First-principles data

We ran PBEsol on rescaled r²SCAN geometries on F trapped at a vacancy in Ta (space group Im-3m) (vacancies in equilibrium, under 1 bar of F2, if no compound forms) (remark: not checked against measurements) and found that its log10 of the solubility in F atoms per host atom (800 °C) is -2.2.